{"formula": "non-crystalline InGaZnO4", "case": "O atom (bonded to 1 In, 2 Ga and 1 Zn; 2.47 Å from the defect) at an O vacancy holding one H (charge -1; as H on metal; the missing O was bonded to 1 In, 1 Ga and 1 Zn; nearest metals In at 1.5 Å, Ga at 1.6 Å, Ga at 2.6 Å, Ga at 3.5 Å and Ga at 3.6 Å)", "xc": "HSE06 on r²SCAN geometries", "remark": "such values missed their lab check; a learned potential made the glass; the structure isn't a minimum in HSE06; metals trap two of the electrons, and in HSE06 such forms are almost never as stable as charge +1", "¹⁷O C_Q [MHz]": 1.82}
{"formula": "non-crystalline In2O3", "case": "O atom (bonded to 4 In at 2.14 to 2.31 Å), defect-free, quenched sample 3", "xc": "HSE06 on r²SCAN geometries", "remark": "such values missed their lab check; a learned potential made the glass", "¹⁷O C_Q [MHz]": 5.80}
{"formula": "amorphous multicomponent oxide with In, Ga and Zn cations in a mole ratio of 3:1:2", "case": "O atom (bonded to 3 In; to 4 In without the defect; 3.62 Å from the defect) at an O vacancy (charge 0; the missing O was bonded to 3 In; nearest metals In at 1.8 Å, In at 1.8 Å, In at 2.1 Å, Ga at 3.6 Å and Zn at 3.7 Å)", "xc": "HSE06 on r²SCAN geometries", "remark": "such values missed their lab check; a learned potential made the glass", "¹⁷O C_Q [MHz]": 3.22}
{"formula": "non-crystalline Ga2O3", "case": "O atom (bonded to 3 Ga; 2.50 Å from the defect) at an O vacancy holding one H (charge +1; as H on metal; the missing O was bonded to 3 Ga; nearest metals Ga at 1.7 Å, Ga at 1.8 Å, Ga at 2.4 Å, Ga at 3.0 Å and Ga at 3.1 Å)", "xc": "LAK on r²SCAN geometries", "remark": "such values missed their lab check; a learned potential made the glass; includes a lasting rearrangement of the glass", "¹⁷O C_Q [MHz]": 3.59}
{"formula": "amorphous gallium zinc oxide with an atomic Ga:Zn ratio of 2:1", "case": "O atom (bonded to 1 Ga and 2 Zn at 1.81 to 2.06 Å), defect-free, quenched sample 2", "xc": "HSE06 on r²SCAN geometries", "remark": "such values missed their lab check; a learned potential made the glass", "¹⁷O C_Q [MHz]": 5.27}
{"formula": "amorphous indium zinc oxide with an atomic In:Zn ratio of 1:1", "case": "O atom (bonded to 2 In and 2 Zn at 1.97 to 2.23 Å), defect-free, quenched sample 3", "xc": "HSE06 on r²SCAN geometries", "remark": "such values missed their lab check; a learned potential made the glass", "¹⁷O C_Q [MHz]": -1.92}
{"formula": "amorphous In-Ga-Zn oxide (In:Ga:Zn = 2:1:2)", "case": "O atom (bonded to 3 In and 1 Zn at 1.95 to 2.29 Å), defect-free, quenched sample 3", "xc": "HSE06 on r²SCAN geometries", "remark": "such values missed their lab check; a learned potential made the glass", "¹⁷O C_Q [MHz]": -2.48}
{"formula": "amorphous In-Zn oxide (In:Zn = 1:5)", "case": "O atom (bonded to 4 Zn; to 5 Zn without the defect; 3.43 Å from the defect) at an O vacancy holding one H (charge +1; as H on metal; the missing O was bonded to 4 Zn; nearest metals Zn at 1.9 Å, Zn at 2.0 Å, Zn at 2.0 Å, Zn at 2.8 Å and Zn at 3.1 Å)", "xc": "r2SCAN meta-GGA", "remark": "such values missed their lab check; a learned potential made the glass; the sign means little, as η is near 1", "¹⁷O C_Q [MHz]": -2.76, "asymmetry ηQ of the quadrupole coupling tensor": 0.94}
{"formula": "amorphous In-Ga-Zn oxide (In:Ga:Zn = 1:3:2)", "case": "O atom (bonded to 1 In, 1 Ga and 1 Zn at 1.82 to 2.11 Å), defect-free, quenched sample 5", "xc": "LAK on r²SCAN geometries", "remark": "such values missed their lab check; a learned potential made the glass", "¹⁷O C_Q [MHz]": 4.93}
{"formula": "amorphous multicomponent oxide with In, Ga and Zn cations in a mole ratio of 2:1:1", "case": "O atom (bonded to 3 In; 3.72 Å from the defect) at an O vacancy (charge +2; the missing O was bonded to 2 In and 1 Ga; nearest metals In at 2.3 Å, Ga at 2.4 Å, In at 2.4 Å, In at 2.7 Å and Ga at 3.5 Å)", "xc": "LAK on r²SCAN geometries", "remark": "such values missed their lab check; a learned potential made the glass; includes a lasting rearrangement of the glass", "¹⁷O C_Q [MHz]": 3.43}
{"formula": "amorphous multicomponent oxide with In, Ga and Zn cations in a mole ratio of 3:1:1", "case": "O atom (neighbours Zn at 1.95 Å (which has 4 O), In at 2.11 Å (5 O), In at 2.15 Å (6 O), In at 2.20 Å (6 O); 2.27 Å from the defect) at an O vacancy holding one H (charge +1; as H on metal; the missing O was bonded to 1 In and 3 Zn; nearest metals Zn at 2.0 Å, Zn at 2.1 Å, Zn at 2.4 Å, In at 2.5 Å and In at 3.0 Å)", "xc": "r2SCAN meta-GGA", "remark": "such values missed their lab check; a learned potential made the glass; the sign means little, as η is near 1", "¹⁷O C_Q [MHz]": 1.93, "asymmetry ηQ of the quadrupole coupling tensor": 1}
{"formula": "amorphous In-Ga oxide (In:Ga = 1:1)", "case": "O atom (bonded to 4 In at 2.10 to 2.25 Å), defect-free, quenched sample 1", "xc": "HSE06 on r²SCAN geometries", "remark": "such values missed their lab check; a learned potential made the glass", "¹⁷O C_Q [MHz]": -2.04}
{"formula": "amorphous multicomponent oxide with In, Ga and Zn cations in a mole ratio of 2:2:1", "case": "O atom (bonded to 2 In, 1 Ga and 1 Zn at 1.84 to 2.60 Å), defect-free, quenched sample 7", "xc": "r2SCAN meta-GGA", "remark": "such values missed their lab check; a learned potential made the glass; the sign means little, as η is near 1", "¹⁷O C_Q [MHz]": -4.26, "asymmetry ηQ of the quadrupole coupling tensor": 0.96}
{"formula": "amorphous multicomponent oxide with In, Ga and Zn cations in a mole ratio of 1:1:2", "case": "O atom (bonded to 1 Ga and 2 Zn at 1.89 to 1.95 Å), defect-free, quenched sample 4", "xc": "r2SCAN meta-GGA", "remark": "such values missed their lab check; a learned potential made the glass", "¹⁷O C_Q [MHz]": 4.86, "asymmetry ηQ of the quadrupole coupling tensor": 0.71}
{"formula": "amorphous multicomponent oxide with In, Ga and Zn cations in a mole ratio of 1:2:1", "case": "O atom (bonded to 3 In; 2.39 Å from the defect) at interstitial H (charge -1; as H on metal; nearest metals Ga at 1.7 Å, In at 2.1 Å, In at 2.4 Å, Zn at 2.8 Å and In at 3.0 Å)", "xc": "LAK on r²SCAN geometries", "remark": "such values missed their lab check; a learned potential made the glass; usually not the lowest form at this charge; includes a lasting rearrangement of the glass", "¹⁷O C_Q [MHz]": 5.73}
{"formula": "amorphous multicomponent oxide with In, Ga and Zn cations in a mole ratio of 1:1:4", "case": "O atom (bonded to 1 In, 1 Ga and 2 Zn; 2.85 Å from the defect) at interstitial H (charge +1; as a hydroxyl; nearest metals Zn at 2.3 Å, Ga at 2.4 Å, Ga at 2.7 Å, Zn at 2.8 Å and Zn at 3.2 Å)", "xc": "HSE06 on r²SCAN geometries", "remark": "such values missed their lab check; a learned potential made the glass; includes a lasting rearrangement of the glass", "¹⁷O C_Q [MHz]": -2.48}
{"formula": "amorphous Ga-Zn oxide (Ga:Zn = 1:1)", "case": "O atom (bonded to 1 Ga and 2 Zn; 2.77 Å from the defect) at an O vacancy (charge +2; the missing O was bonded to 2 Ga and 2 Zn; nearest metals Ga at 1.8 Å, Ga at 2.4 Å, Zn at 2.5 Å, Zn at 2.8 Å and Zn at 2.8 Å)", "xc": "r2SCAN meta-GGA", "remark": "such values missed their lab check; a learned potential made the glass; includes a lasting rearrangement of the glass", "¹⁷O C_Q [MHz]": 5.23, "asymmetry ηQ of the quadrupole coupling tensor": 0.65}
{"formula": "amorphous multicomponent oxide with In, Ga and Zn cations in a mole ratio of 5:1:3", "case": "O atom (bonded to 2 In and 2 Zn; 3.11 Å from the defect) at an O vacancy holding two H (charge 0; as two H on metals; the missing O was bonded to 3 In and 1 Zn; nearest metals In at 2.0 Å, In at 2.5 Å, Zn at 2.5 Å, In at 2.7 Å and In at 2.8 Å)", "xc": "HSE06 on r²SCAN geometries", "remark": "such values missed their lab check; a learned potential made the glass; includes a lasting rearrangement of the glass", "¹⁷O C_Q [MHz]": 2.87}
{"formula": "amorphous In-Zn oxide (In:Zn = 1:3)", "case": "O atom (of a hydroxyl; neighbours Zn at 2.05 Å (which has 4 O), Zn at 2.06 Å (4 O), Zn at 2.08 Å (5 O); H at 0.985 Å; 0.98 Å from the defect) at interstitial H (charge +1; as a hydroxyl; nearest metals Zn at 2.5 Å, Zn at 2.5 Å, Zn at 2.6 Å, Zn at 2.6 Å and Zn at 2.6 Å)", "xc": "r2SCAN meta-GGA", "remark": "such values missed their lab check; a learned potential made the glass; includes a lasting rearrangement of the glass", "¹⁷O C_Q [MHz]": -4.62, "asymmetry ηQ of the quadrupole coupling tensor": 0.87}
{"formula": "amorphous multicomponent oxide with In, Ga and Zn cations in a mole ratio of 4:1:1", "case": "O atom (bonded to 4 In; 3.42 Å from the defect) at an O vacancy holding one H (charge -1; as H on metal; the missing O was bonded to 2 In and 1 Ga; nearest metals In at 1.7 Å, In at 1.8 Å, In at 2.1 Å, In at 3.0 Å and In at 3.6 Å)", "xc": "LAK on r²SCAN geometries", "remark": "such values missed their lab check; a learned potential made the glass; it may ionize in a larger cell; metals trap two of the electrons, and in HSE06 such forms are almost never as stable as charge +1; the sign means little, as η is near 1", "¹⁷O C_Q [MHz]": 2.77}